Boltzmann equation in r²SCAN+U run on SrCu2O3 (strontium copper oxide) (Cmmm, no. 65) finished: off-diagonal share of the phonon thermal conductivity at 300 K in an r2SCAN+U BTE calculation = 3.54 %, mean relative phonon linewidth at 300 K (r2SCAN+U) = 2.3 %
isotropic Eliashberg theory in r²SCAN run on Mo2AlC MAX phase (P6_3/mmc, no. 194) finished: superconducting transition temperature from isotropic Eliashberg theory = 0.3 K
r2SCAN meta-GGA run on BaIn2As2 (barium indium arsenide) (P2/m, no. 10) finished: density ρ = 5.71 g/cm³, E_hull (compound itself excluded from the hull) = -21 meV atom⁻¹, cohesive energy per atom = 3.32 eV per atom
r2SCAN meta-GGA run on SrRh2B2 (strontium rhodium boride) (Fddd, no. 70) finished: density ρ = 6.93 g/cm³, E_hull (compound itself excluded from the hull) = -39 meV atom⁻¹, cohesive energy per atom = 5.64 eV per atom, DOS at E_F = 0.18 per eV per atom